Calculations on a neutral lithium interstitial in GaAl₆BN₈ (#216) (32-atom supercell) with mBJ (remark: doubtful: the moment doesn't fit the electron count, so bands are partly filled on this k-mesh) yield a net spin moment of the cell of 0.889 μB and a largest spin moment on one atom of 0.258 μB. With vdW-DF-C09, we obtain for Mn substituting for Ta in wolframite-type ScTaO4 (P2/c) (1 in 8) a net spin moment of the cell of 2 μB and a largest spin moment on one atom of 1.883 μB. Calculations on lead incorporated on the antimony sublattice (7-fold site) in RbSb (#19) (1 in every 16 substituted) with LDA (remark: doubtful: the moment doesn't fit the electron count, so bands are partly filled on this k-mesh) yield a net spin moment of the cell of 0.541 μB and a largest spin moment on one atom of 0.345 μB. Calculations on Ir substituting for Si in ilmenite-type ZnSiO3 (R-3) (1 in 8) with r2SCAN0 yield a net spin moment of the cell of 1 μB and a largest spin moment on one atom of 0.545 μB. With PBEsol, we obtain for a neutral barium vacancy (8-fold site) in Ba₂SiS₄ (barium orthothiosilicate) (#11) (28-atom supercell) (remark: doubtful: the moment doesn't fit the electron count, so bands are partly filled on this k-mesh) a net spin moment of the cell of 1.331 μB and a largest spin moment on one atom of 0.166 μB. Calculations on bismuth incorporated on the tellurium sublattice (site 1 of 5) in Cd₆STe₅ (#156) (1 in every 15 substituted) with PBEsol (remark: doubtful: the moment doesn't fit the electron count, so bands are partly filled on this k-mesh) yield a net spin moment of the cell of 0.556 μB and a largest spin moment on one atom of 0.117 μB. With r2SCAN+rVV10, we obtain for antimony incorporated on the selenium sublattice (site 4 of 6) in a sheet of Hf₄ZrS₄Se₆ (x_Sb = 16.7%) (remark: doubtful) a net spin moment of the cell of 0.254 μB and a largest spin moment on one atom of 0.073 μB. Calculations on a neutral oxygen vacancy in GdNi₂O₄ (#88) (28-atom supercell) with HSE06 yield a net spin moment of the cell of 34 μB and a largest spin moment on one atom of 6.946 μB.